- diffusion of the interstitial O along the Σ5 (210)[001] symmetric tilt grain boundary in CsCl-type NiAl: DFT-PBEsol (remark: not checked against measurements) migration barrier (along [001]) 0.28 eV, migration barrier (along [1-20]) 2.18 eV, migration barrier in the easiest direction minus the bulk's 0.13 eV, migration barrier in the easiest direction minus the bulk's, plus the segregation energy -1.95 eV
- a-In2O3, In atom (bonded to 6 O; 3.95 Å from the defect) at an O vacancy holding one H (charge -1; as H on metal; the missing O was bonded to 3 In; nearest metals In at 1.4 Å, In at 1.9 Å, In at 2.3 Å, In at 3.1 Å and In at 3.8 Å): LAK on r2SCAN geometries (remark: such values missed their lab check, which had only other elements; a learned potential made the glass; metals trap two of the electrons, and in HSE06 such forms are almost never as stable as charge +1) quadrupole coupling C_Q of ¹¹⁵In 22 MHz
- the gas-phase dissociation AsH(vinyl) → AsH + C2H3: PBE0-D3(BJ)//ωB97X-D3(BJ) (remark: not checked against measurements) bond dissociation energy at 0 K 3.03 eV
- (001) superlattice composed of the perovskites SrTiO3 and SrHfO3, 1 and 1 cation planes in turn, stress-free, space group Pc, pseudocubic axes a ≤ b: DFT (LDA) (remark: the same calculation in r2SCAN+rVV10 missed its lab check; the cell is polar, so this may be a frozen ferroelectric's response; its symmetry isn't settled; omits the quantum motion that keeps real SrTiO3 non-polar) soft-mode frequency along a -12 cm-1, soft-mode frequency along b -12 cm-1, soft-mode frequency along c 189 cm-1, soft-mode share of the ionic permittivity along a 0.36, soft-mode share of the ionic permittivity along b 0.36, soft-mode share of the ionic permittivity along c 0.55
- amorphous In-Ga oxide (In:Ga = 1:2), Ga atom (with a share of the trapped electrons; neighbours O at 1.87, 1.87 and 1.89 Å; nearest metal In at 2.49 Å; 1.61 Å from the defect) at an O vacancy (charge 0; the missing O was bonded to 1 In and 2 Ga; nearest metals Ga at 1.6 Å, Ga at 1.8 Å, In at 2.2 Å, Ga at 3.2 Å and Ga at 3.5 Å): DFT (r2SCAN) (remark: a learned potential made the glass) gain of s electrons in the atom's sphere (relative to the same atom without the defect) 0.10
- a regular Hf-O bond near the interface of amorphous HfO2 on amorphous InGaZnO4, 1.5 Å into the amorphous HfO2 from interface 2, total charge 0, reaction: Hf-O + H2 → Hf-H + H-O: r2SCAN+rVV10 + transition-state theory with a kT/h prefactor (remark: one path at one site in one model; more than one step, with one saddle converged; not checked against measurements) log10 of the zero-point-corrected forward rate per second (at 125 °C) 2.2, log10 of the zero-point-corrected forward rate per second (at 400 °C) 6.8, log10 of the zero-point-corrected reverse rate per second (at 125 °C) 8.6, log10 of the zero-point-corrected reverse rate per second (at 400 °C) 10.6
- gas-phase dissociative ionization e⁻ + ZnEt(NEtMe) → Zn(NEtMe)⁺ + C2H5 + 2 e⁻: ωB97M-V//ωB97X-D3(BJ) (remark: not checked against measurements) thermochemical threshold energy at 0 K 10.20 eV
- non-polar orthorhombic (Pbcn) Hf0.5Zr0.5O2 with Ce on 6.25% of the cation sites, stress-free, one quasi-random Hf15Zr15Ce2O64 cell: r2SCAN+rVV10 effective coordination number of Ce 5.8, mean bond length of Ce 2.235 Å, effective coordination number of Hf 5.8, mean bond length of Hf 2.084 Å, effective coordination number of Zr 5.8, mean bond length of Zr 2.095 Å
- zincblende SiGe (F-43m), V_Si defect, ordered alloy, total magnetic moment 3 μB for q = -1 and 2 μB for q = -2: HISS (remark: the spin is unsure; this method missed its lab check) transition level above valence band (-1/-2) 1.16 eV, transition level below conduction band (-1/-2) 0.19 eV
- the asymmetric 27.8° grain boundary (2 -8 7)/(-10 4 1) (Σ13) in L12 Al3Lu: DFT (r2SCAN) (remark: a lower structure may exist) excess volume per area 0.38 Å, shortest Al-Al distance 2.54 Å, shortest Al-Lu distance 2.80 Å, shortest Lu-Lu distance 3.15 Å
- the reactant complex of the gas-phase ligand exchange Rh(CH2CHCHCH2)Cp + AlH3 → RhH(CH2CHCHCH2) + AlH2Cp, singlet: r2SCAN-D4//ωB97X-D3(BJ) (remark: not checked against measurements) enthalpy at 298 K relative to the separated reactants -112.6 kJ/mol
- H-loss channel forming As(SiH3)⁻ in DEA to gaseous AsH(SiH3): ωB97M-V//ωB97X-D3(BJ) (remark: not checked against measurements) thermochemical threshold energy at 0 K 1.35 eV
- bare molybdenum(110), MoO2Cl2 adsorbed on a full inhibitor layer of trimethoxy(propyl)silane (bound by Si(nPr)(OMe)3 → SiC5H13O2* + CH2O* + ½ H2; 2.0 per nm²), less one molecule per cell,, supercell area of 1.54 nm²: rev-vdW-DF2//r2SCAN+rVV10 (remark: not checked against measurements) molecular adsorption energy (negative if bound) -4.88 eV
- elemental ruthenium (Ru) (P6_3/mmc), Sn impurity on the (0001) surface, unreconstructed stepped (01-19) surface, terraces averaging 10.5 Å in width between alternating A- and B-type steps, Sn adatom bound to the A-type step (close-packed, square microfacet), 1 Sn per 8.1 Å of step length: DFT-PBEsol (remark: converged only to about 0.04 eV) change in the work function from the clean surface's -0.01 eV
- NH3 adsorbed on GaAs(110), with one OH on each top Ga and one H on each top As, coverage 0.74 per nm², reacted: NH4 (with H from the surface, unbound): r2SCAN+rVV10 (remark: not checked against measurements; the surface is metastable, as it has a lower form; other products may be lower) reactive adsorption energy from the gas (negative if exothermic) -1.32 eV
- amorphous Ta2O5 with 4.7 OH per 100 Å² of surface, reaction [C2H5O]* + MoO2Cl2 → Cl* + [C2H5O]MoO2Cl at a full inhibitor layer of ethanol (bound by EtOH + OH* → C2H5O* + H2O; 4.7 per nm²), supercell area of 1.27 nm²: HSE06-D3(BJ)//r2SCAN+rVV10 (remark: not checked against measurements; one patch of a glass that a learned potential made; the slab has a lower form) reaction energy (from the separated reactants to the separated products) 0.15 eV
- reaction 2 TaCl5(g) + 11 Al(CH3)3(g) → Ta2Al(s) + 10 Al(CH3)2Cl(g) + 13 CH3(g): r2SCAN+rVV10//rev-vdW-DF2 (remark: this method missed its lab check, putting depositions too far uphill) electronic reaction energy 16.20 eV, reaction free energy with each gas at 1 bar (200 °C) 8.35 eV, reaction free energy with each gas at 1 bar (300 °C) 6.93 eV, reaction free energy with each gas at 1 bar (400 °C) 5.54 eV
- WOCl4 adsorbed on Si(111)-(1×1)-H with monolayer H termination of the top Si atoms, intact molecule, surface coverage 0.87 nm^-2: rev-vdW-DF2//r2SCAN+rVV10 (remark: not checked against measurements; the gap nearly closes, so it's sensitive to the cell and method) adsorption energy (negative if bound) -0.47 eV
- HfZrO4 (Pc), vacancy of Hf, polar orthorhombic phase, Hf and Zr in alternate (001) planes, charge -1, spin 1/2, about C1 symmetry, nucleus: Zr with 7 O at 2.04 to 2.29 Å, 5.12 Å from the atom with the most spin: hybrid DFT (HSE06) (remark: the state is in doubt) net spin on the atom (in its Voronoi cell) 0.000 electrons
- amorphous In-Ga-Zn oxide (In:Ga:Zn = 10:1:1), O atom (bonded to 2 In and 1 Ga; 2.55 Å from the defect) at an O vacancy (charge +2; the missing O was bonded to 2 In, 1 Ga and 1 Zn; nearest metals Zn at 1.9 Å, In at 2.3 Å, In at 2.5 Å, Ga at 2.5 Å and Ga at 3.6 Å): LAK on r2SCAN geometries (remark: such values missed their lab check; a learned potential made the glass) quadrupole coupling C_Q of ¹⁷O 4.81 MHz
- trisilicon tetranitride (Si3N4) (P6_3/m), β-Si3N4 structure, uniaxial compression along [0001], all other stress components relaxed: DFT (r2SCAN) (remark: past the first instability in r2SCAN) true compressive stress (at 12% compressive strain) 87.9 GPa, true compressive stress (at 14% compressive strain) 108.6 GPa, true compressive stress (at 16% compressive strain) 132.1 GPa, true compressive stress (at 18% compressive strain) 157.8 GPa, true compressive stress (at 20% compressive strain) 189.3 GPa, true compressive stress (at 22% compressive strain) 221.4 GPa
- CHNHC* → CHNC* + H* on Ir(111): RPBE//rev-vdW-DF2 (remark: not checked against measurements) reaction energy (each species adsorbed separately) 0.24 eV
- gas-phase dissociation SiEtCl2 → SiEtCl + Cl: CCSD(T)//ωB97X-D3(BJ) (remark: not checked against measurements) bond dissociation energy at 0 K 3.32 eV
- HexSH adsorbed on hydroxylated α-Al2O3(0001), with 15.3 bridging OH per nm², intact molecule, surface coverage 0.73 nm^-2: ωB97M-V//r2SCAN+rVV10 (remark: not checked against measurements) adsorption energy (negative if bound) -0.84 eV